Computed values

Ba-Ag-Au compound Ba4AgAu in P4/mmm | r2SCAN meta-GGA | average Bader volume of Ba: 37.5 Å³ | average Bader volume of Ag: 54.5 Å³ | average Bader volume of Au: 54.7 Å³